Simulation summary

[HSE06 hybrid DFT] Ag2Cu5(001) (I4/mmm), 11.9 Å film: computed bandgap = 0.00 eV
[HSEsol] CsNa2H3 (Immm): computed bandgap = 3.68 eV
[HSE06 hybrid DFT] ordered Cd0.5Zn0.5S0.75Te0.25(11-20) (R3m), 8.1 Å film: computed bandgap = 2.45 eV
[HSE06 hybrid DFT] WAl, (001) surface slab, about 11 Å thick: computed bandgap = 0.00 eV
[DFT (PBEsol)] TiVN(11-20) (P3m1), 8.7 Å film: computed bandgap = 0.00 eV
[HISS] AgSnBi(100) (I4mm), 8.4 Å film: computed bandgap = 0.00 eV
[HSE06 hybrid DFT] CrMo3C2N2 (P3m1), (11-20) surface, 4.2 Å film: computed bandgap = 0.00 eV
[DFT (PBEsol)] Nb3W3Al2 (R32): computed bandgap = 0.00 eV
[HISS] InGaAl3Sb5 (R3m), (11-20) surface, 6.6 Å film: computed bandgap = 0.75 eV
[PBEsol+DMFT] Sc2MnGe2(100) (P4/mbm), 13.0 Å film (remark: not the ground state): computed bandgap = 0.00 eV
[HSE06 hybrid DFT] AuAg5Zn6(010) (Cmmm), 19.7 Å film: computed bandgap = 0.00 eV
[GW (G0W0 from PBEsol)] zinc blende indium(III) phosphide(110) (F-43m), 10.4 Å film: computed bandgap = 1.79 eV [measured: bulk InP (zincblende, F-43m): band gap 1.34 eV (300 K, direct)]
[HISS] Y4CoAg (C2/c): computed bandgap = 0.00 eV
[HISS] Y3Pt(001) (Pnma), 16.1 Å film: computed bandgap = 0.00 eV
[DFT (PBEsol)] Au4In3Sb3(11-20) (P3m1), 9.1 Å film: computed bandgap = 0.00 eV
[HSE06 hybrid DFT] Ni6AuZn5(001) (P2/m), 18.7 Å film: computed bandgap = 0.00 eV